Computed values

formula; space group; case; theory; remark; E_a for diffusion at constant c_v [eV]
MoSi2; I4/mmm; Cd migration by the vacancy mechanism, on Si's site, paired with a vacancy of Si; RPBE on r2SCAN geometries; "the same calculation in r2SCAN missed its lab check; may not be converged with the cell's size"; 0.78